Simulation summary

Pt-Pd-Al compound Pt₂Pd₅Al (space group Pbam), neutral Al vacancy defect, vs. pure elements, 32 atoms/cell by PBEsol → E_form 4.1 eV